Crystal  Symmetry  Method  Result
orthorhombic GaBaON  Pca2_1  DFT-r2SCAN  elastic constant (C44) 35.3 GPa; elastic constant (C55) 49.5 GPa; elastic constant (C66) 24.6 GPa
monoclinic KF·4H2O  P2_1/c  r2SCAN+rVV10  elastic constant (C44) 6.3 GPa; elastic constant (C55) 5.4 GPa; elastic constant (C66) 4.0 GPa; elastic constant (C15) -1.5 GPa; elastic constant (C25) -0.2 GPa; elastic constant (C35) 0.2 GPa
triclinic Au2Ba13  P-1  DFT-r2SCAN  elastic constant (C11) 17.4 GPa; elastic constant (C12) 4.6 GPa; elastic constant (C13) 4.7 GPa; elastic constant (C22) 16.7 GPa; elastic constant (C23) 6.0 GPa; elastic constant (C33) 17.3 GPa
Sr6AsP3  P21/c  r2SCAN+rVV10  elastic constant (C46) 3.4 GPa
monoclinic PdNi3Si4  P2_1/m  DFT-r2SCAN  elastic constant (C44) 99.6 GPa; elastic constant (C55) 128 GPa; elastic constant (C66) 118 GPa; elastic constant (C15) -2.7 GPa; elastic constant (C25) -1.2 GPa; elastic constant (C35) -1.3 GPa
monoclinic TlRb2As  P2_1/m  r2SCAN+rVV10  elastic constant (C46) 4.1 GPa
monoclinic Pr2Br5  P2_1/m  r2SCAN+rVV10  elastic constant (C46) -3.2 GPa
monoclinic AgRuLa2  P2/m  DFT-r2SCAN  elastic constant (C44) 23.7 GPa; elastic constant (C55) 18.2 GPa; elastic constant (C66) 10.5 GPa; elastic constant (C15) -0.1 GPa; elastic constant (C25) 19.4 GPa; elastic constant (C35) 4.8 GPa
orthorhombic ZnSc2As  Amm2  DFT-r2SCAN  elastic constant (C44) 53.7 GPa; elastic constant (C55) 50.4 GPa; elastic constant (C66) 98.1 GPa
tetragonal In7Pt2Ca  I4/mmm  DFT-r2SCAN  elastic constant (C11) 127 GPa; elastic constant (C12) 37.9 GPa; elastic constant (C13) 51.9 GPa; elastic constant (C33) 112 GPa; elastic constant (C44) 31.0 GPa; elastic constant (C66) 31.3 GPa
orthorhombic Li2O2  Pnma  DFT-r2SCAN  elastic constant (C11) 179 GPa; elastic constant (C12) 3.3 GPa; elastic constant (C13) 50.2 GPa; elastic constant (C22) 253 GPa; elastic constant (C23) 8.1 GPa; elastic constant (C33) 183 GPa
monoclinic Ac4N2Te2S  C2/m  r2SCAN+rVV10  elastic constant (C11) 82.4 GPa; elastic constant (C12) 35.3 GPa; elastic constant (C13) 25.8 GPa; elastic constant (C22) 104 GPa; elastic constant (C23) 38.2 GPa; elastic constant (C33) 96.5 GPa
monoclinic K2Co(HPO3)2·2H2O  C2/m  r2SCAN+U  elastic constant (C11) 60.4 GPa; elastic constant (C12) 21.0 GPa; elastic constant (C13) 19.6 GPa; elastic constant (C22) 105 GPa; elastic constant (C23) 11.6 GPa; elastic constant (C33) 46.6 GPa
Ru5GaAl4  P4/mmm  DFT-r2SCAN  elastic constant (C11) 345 GPa; elastic constant (C12) 162 GPa; elastic constant (C13) 163 GPa; elastic constant (C33) 345 GPa; elastic constant (C44) 135 GPa; elastic constant (C66) 134 GPa
triclinic IrLaO5  P-1  DFT-r2SCAN  elastic constant (C24) 19.1 GPa; elastic constant (C25) -12.2 GPa; elastic constant (C26) -42.1 GPa; elastic constant (C34) 39.9 GPa; elastic constant (C35) 40.0 GPa; elastic constant (C36) -14.9 GPa
monoclinic Ga2AgCa8  C2/m  DFT-r2SCAN  elastic constant (C46) 2.1 GPa
rhombohedral Nb6MnK2Cl18  R-3  r2SCAN+U  elastic constant (C15) -1.7 GPa
monoclinic CoNbHfSi2  C2/m  DFT-r2SCAN  elastic constant (C46) 7.0 GPa
tetragonal Os2LaSi2  I4/mmm  DFT-r2SCAN  elastic constant (C11) 281 GPa; elastic constant (C12) 110 GPa; elastic constant (C13) 81.9 GPa; elastic constant (C33) 183 GPa; elastic constant (C44) 86.9 GPa; elastic constant (C66) 116 GPa
monoclinic In2TeSe2  C2/m  r2SCAN+rVV10  elastic constant (C11) 21.6 GPa; elastic constant (C12) 12.8 GPa; elastic constant (C13) 11.9 GPa; elastic constant (C22) 91.0 GPa; elastic constant (C23) 25.4 GPa; elastic constant (C33) 75.8 GPa
HfNiSi  F-43m  DFT-r2SCAN  elastic constant (C11) 296 GPa; elastic constant (C12) 101 GPa; elastic constant (C44) 97.4 GPa
SrIn5Ga2  Immm  DFT-r2SCAN  elastic constant (C44) 7.4 GPa; elastic constant (C55) 14.7 GPa; elastic constant (C66) 4.6 GPa
Gd2MoO3(SeO3)3  P-1  DFT-r2SCAN  elastic constant (C11) 154 GPa; elastic constant (C12) 53.2 GPa; elastic constant (C13) 39.2 GPa; elastic constant (C22) 170 GPa; elastic constant (C23) 31.6 GPa; elastic constant (C33) 147 GPa
La3RuIn3Ge2  P-62m  DFT-r2SCAN  elastic constant (C11) 115 GPa; elastic constant (C12) 42.7 GPa; elastic constant (C13) 53.4 GPa; elastic constant (C33) 140 GPa; elastic constant (C44) 60.0 GPa
triclinic NiY6Br10  P-1  r2SCAN+rVV10  elastic constant (C45) 2.5 GPa; elastic constant (C46) -1.6 GPa; elastic constant (C56) -0.5 GPa
monoclinic Sn3HgSbP  P2_1/m  r2SCAN+rVV10  elastic constant (C44) 4.6 GPa; elastic constant (C55) 31.1 GPa; elastic constant (C66) 14.2 GPa; elastic constant (C15) 9.0 GPa; elastic constant (C25) -6.7 GPa; elastic constant (C35) 5.3 GPa
hexagonal ZrSc2B6  P6/mmm  DFT-r2SCAN  elastic constant (C11) 534 GPa; elastic constant (C12) 48.9 GPa; elastic constant (C13) 83.2 GPa; elastic constant (C33) 413 GPa; elastic constant (C44) 214 GPa
tetragonal Co5Mn2Ti  I4/mmm  DFT-r2SCAN  elastic constant (C11) 295 GPa; elastic constant (C12) 47.6 GPa; elastic constant (C13) 99.5 GPa; elastic constant (C33) 237 GPa; elastic constant (C44) 119 GPa; elastic constant (C66) 63.8 GPa
monoclinic AlSm2Ge6  C2/m  DFT-r2SCAN  elastic constant (C11) 125 GPa; elastic constant (C12) 75.8 GPa; elastic constant (C13) 44.2 GPa; elastic constant (C22) 127 GPa; elastic constant (C23) 39.4 GPa; elastic constant (C33) 160 GPa
hexagonal Sn2Pd4YCa  P-6m2  DFT-r2SCAN  elastic constant (C11) 172 GPa; elastic constant (C12) 80.9 GPa; elastic constant (C13) 55.8 GPa; elastic constant (C33) 111 GPa; elastic constant (C44) 33.4 GPa
monoclinic ZrSc4O  C2/c  DFT-r2SCAN  elastic constant (C11) 145 GPa; elastic constant (C12) 56.8 GPa; elastic constant (C13) 45.3 GPa; elastic constant (C22) 144 GPa; elastic constant (C23) 59.1 GPa; elastic constant (C33) 148 GPa
MnSn2I6  P-31m  r2SCAN+U+rVV10  elastic constant (C11) 35.4 GPa; elastic constant (C12) 12.1 GPa; elastic constant (C13) 8.2 GPa; elastic constant (C33) 20.3 GPa; elastic constant (C44) 5.4 GPa; elastic constant (C15) 2.8 GPa